Calculated properties

Q: What does r²SCAN ΔSCF on r²SCAN+rVV10 geometries give for a surface Al atom (bonded to 3 O, and to Cl of the adsorbate; 0.4 Å above the adsorbate-free surface's top heavy atom; one of 3 alike) beside intact adsorbed TiCl4 on Al2O3(0001) (α phase, clean surface) (surface concentration Γ = 0.73 nm⁻²) (remark: its lab check passed, but had no case like this; partly dissociated, with a bond stretched by over 18%; its calibration, in a metal, may not carry over)?
A: The Al 2p3/2 XPS peak position on a binding-energy scale zeroed at the adsorbate-free surface's vacuum level and calibrated with one measured line is 79.06 eV.